Simulation summary

Compound; Space group; expt.; Functional; Remark; Result
TlFeTe2; P2_1/c; TlFeTe2 (phase not stated): band gap = 0.42 eV (electrical conductivity vs temperature); HSE06; -; calculated electronic band gap 1.21 eV
(116)-oriented InSn2Sb surface; I-42d; -; r²SCAN+rVV10; -; E_surf 0.58 J m-2
Mg2Ti2Se5; P-3; -; r²SCAN+rVV10; the magnetic order is undecided; total magnetic moment per atom 0.07 μ_B/atom
trimanganese carbide; P6_322; -; r2SCAN; -; "largest atom-resolved magnetic moment 2.91 μ_B; magnetic polarization J 0.00 T; magnitude of the spin polarisation of the Fermi-level density of states 0.00 %; energy gain of the FM state over the most stable alternative spin configuration -67 meV per magnetic atom"
La3ZrN4; C2/c; -; r2SCAN; -; atomic volume 16.5 A^3/atom
LiSbO3; Pnna; -; r2SCAN; -; total magnetic moment per atom 0.00 μ_B/atom
Lu3CuO5; P-3c1; -; r2SCAN; -; total magnetic moment per atom 0.00 μ_B/atom
FeOsO4; Cmmm; -; r2SCAN; -; "volumetric mass density 8.13 g/cm3; decomposition energy (negative if stable) 12 meV atom⁻¹; cohesive energy per atom 5.38 eV/atom"